Simulation summary

Q: What does DFT-PBEsol give for MgHg<sub>2</sub>Se<sub>3</sub> (space group Cmc2<sub>1</sub>) (remark: without LO-TO splitting)?
A: The highest optical phonon frequency at Γ is 275 cm⁻¹.

Q: What does PET-OMat-S (machine-learned potential) give for InAlPSb (space group R3m) (remark: without LO-TO splitting)?
A: The highest optical phonon frequency at Γ is 333 cm⁻¹.

Task: estimate the DFT-r2SCAN result for In<sub>4</sub>NP<sub>3</sub> (space group R3m) (+3% biaxial strain in the (0001) plane, other dimensions held) (remark: without LO-TO splitting).
Answer: highest optical phonon frequency at Γ 489 cm⁻¹

Q: What does DFT-r2SCAN give for TiPdGe (space group P-62m) (+3.6% biaxial strain in the (0001) plane, other dimensions held) (remark: without LO-TO splitting)?
A: The highest optical phonon frequency at Γ is 222 cm⁻¹.

Q: What does DFT-PBEsol give for Hf<sub>10</sub>PbSi (space group C2/m) (remark: without LO-TO splitting)?
A: The highest optical phonon frequency at Γ is 222 cm⁻¹.

Task: estimate the MACE-MPA-0 (machine-learned potential) result for Ni<sub>2</sub>InSn (space group Cmcm) (remark: without LO-TO splitting).
Answer: highest optical phonon frequency at Γ 190 cm⁻¹

Q: What does DFT-HSE06 give for ordered Ta<sub>0.8</sub>Nb<sub>0.2</sub>W (space group P4/mmm) (remark: without LO-TO splitting)?
A: The highest optical phonon frequency at Γ is 247 cm⁻¹.

Task: estimate the DFT-PBEsol result for pyrite-type ruthenium(IV) sulfide (space group Pa-3) (at 3 GPa) (remark: without LO-TO splitting).
Answer: highest optical phonon frequency at Γ 447 cm⁻¹

Q: What does DFT-PBEsol give for tellurium(VI) oxide (space group R-3c) (+3% uniaxial strain along [0001]) (remark: without LO-TO splitting)?
A: The highest optical phonon frequency at Γ is 769 cm⁻¹.

Task: estimate the DFT-r2SCAN result for RbSeO<sub>4</sub> (space group P-1) (remark: doubtful: it relaxed to a cell whose proportions differ from the given one's by over 8%; without LO-TO splitting).
Answer: highest optical phonon frequency at Γ 962 cm⁻¹

Q: What does DFT-r2SCAN give for In<sub>2</sub>TaNbO<sub>8</sub> (space group P2) (+1.5% biaxial strain in the (010) plane) (remark: without LO-TO splitting)?
A: The highest optical phonon frequency at Γ is 801 cm⁻¹.

Q: What does DFT-PBEsol give for Cs2HgSnTe4 (space group I-42m, no. 121) (remark: without LO-TO splitting)?
A: The highest optical phonon frequency at Γ is 184 cm⁻¹.